Simulation summary

ordered Hg₀.₅Zn₀.₅S (I4̄2d) was studied in hybrid DFT (HSE06), where its calculated direct band gap equals 1.66 eV. bismuth oxide (Fdd2) was studied in G₀W₀@r2SCAN (with r2SCAN's spin-orbit coupling added), where its calculated G0W0+SOC direct band gap equals 3.19 eV and its calculated G₀W₀+SOC gap difference Eg(direct) − Eg(fundamental) equals 0.15 eV. lithium astatide (P6₃/mmc) was studied in r2SCAN+rVV10, where its G equals 11 GPa and its E equals 29 GPa. Be₄LiP₃ (Cm) was studied in hybrid DFT (HSE06), where its calculated band gap Eg equals 1.30 eV. W₃Sr (P4/nmm) was studied in DFT (r2SCAN), where its heat of formation equals 0.10 eV/atom. Within DFT (r2SCAN), Mn₈Ba₈O₂₁ (C2) is found to have a calculated band gap Eg of 1.35 eV. TiCa₄As₄ (P2₁2₁2₁) was studied in DFT (r2SCAN), where its heat of formation equals -1.29 eV/atom. Within HSE06 with spin-orbit coupling, HgBH₃Te (Pnma) is found to have a ΔEg (smallest vertical gap minus band gap, HSE06 with SOC) of 0.02 eV and a SOC-induced band gap narrowing (HSE06) of 0.07 eV. Within DFT (r2SCAN), Al₂PdBaO₅ (Ama2) is found to have a ρ of 4.80 g/cc, a formation energy with respect to competing phases of 91 meV atom⁻¹ and an E_coh per atom of 5.68 eV/atom. Within derived from DFT (r2SCAN), K₂Se₂O₇ (C2/c) (start: r²SCAN) is found to have an Eg (r2SCAN starting point of G0W0) of 4.16 eV. Au₃Ag₅Si₂ (P2₁/m) was studied in DFT (r2SCAN), where its net magnetic moment μ equals 0.00 μ_B/atom. silver metasilicate (Aem2) was studied in DFT (r2SCAN), where its ρ equals 5.78 g/cc and its formation energy with respect to competing phases equals 101 meV atom⁻¹. When Ag2SiO3 (orthorhombic, P212121) is measured, the density is 6070 kg/m³, or 6.07 g/cm³. SnBa₂ (Pnma) was studied in DFT (r2SCAN), where its mean atomic volume equals 44.4 A^3/atom. Within DFT (r2SCAN), Mn₂MgLi₅N₃S (Pc) is found to have a net magnetic moment μ of 0.00 μ_B/atom. Within r2SCAN+U, MoFe₂O₆ (P1̄) is found to have a maximum atomic magnetic moment μ_max of 3.84 Bohr magnetons, a μ0M of 0.00 T and a magnetic energy difference ΔE = E_other − EFM (lowest-energy other order) of -89 meV per magnetic atom. Within r2SCAN+rVV10, Lu2In3P5 (R-3m) is found to have a mean atomic volume of 20.8 A^3/atom.